Calculated properties

SevenNet-0+D3(BJ) (machine-learned potential) gives Zn5Se3Te2 (space group Imm2) an energy of formation of -0.55 eV per atom.
DFT-HSE06 predicts that tetragonal HfPdGe$_2$ (space group P4/mmm) has an energy of formation of -0.52 eV per atom.
DFT-r2SCAN gives W2AuPd3 (space group Pmm2) an energy of formation of 0.07 eV per atom.
DFT-PBEsol predicts that rhombohedral TiSiC$_2$ (space group R3m) has an energy of formation of -0.09 eV per atom.
PET-OMat-S (machine-learned potential) gives monoclinic gallium(III) selenide an energy of formation of -0.58 eV per atom. Experiment gives Ga2Se3 (phase not stated) a formation enthalpy of -405.85 kJ/mol (298 K).
DFT-PBEsol gives trigonal CaMg$_5$Sb$_4$ (space group P$\bar{3}$m1) an energy of formation of -0.54 eV per atom.
MACE-MPA-0 (machine-learned potential) predicts that tetragonal Cu$_3$In (space group I4/mmm) has an energy of formation of 0.02 eV per atom.
vdW-DF2 gives monoclinic Nb$_6$Pt$_3$CuNi$_2$ (space group C2/m) an energy of formation of -0.36 eV per atom.
DFT-PBEsol gives rhombohedral Cd$_3$HgS$_2$Se$_2$ (space group R3m) an energy of formation of -0.49 eV per atom.
DFT-r2SCAN predicts that tetragonal KAlSnO$_4$ (space group I$\bar{4}$) has an energy of formation of -2.24 eV per atom.
DFT-PBEsol gives Lu2TiNbGe2 (space group P-4m2) an energy of formation of -0.71 eV per atom.
DFT-PBEsol gives InMnP (space group P4/nmm) an energy of formation of -0.20 eV per atom.